Tl2Sn2S5 in C2/c, share: 15 by HSE06 with 15% exact exchange → HSE06 band gap with 15% exact exchange 1.81 eV [measured: band gap 1.17 eV]